DFT results

wurtzite zinc oxide, Cu interstitial (Cu_i) | r2SCAN with HSE06 band edges (remark: a lower state may be missing) | zero-phonon line for electron capture in charge state +2 2.04 eV | lattice relaxation energy for electron capture by the +2 charge state 0.95 eV | full width at half maximum of the emission band at 300 K for electron capture at charge +2 0.58 eV
indium gallium zinc oxide (space group R3m), F interstitial (F_i) | DD-RSH-CAM (remark: a lower state may be missing; this method missed its lab check on levels) | zero-phonon line for electron capture in charge state 0 2.17 eV | lattice relaxation energy for electron capture by the 0 charge state 2.51 eV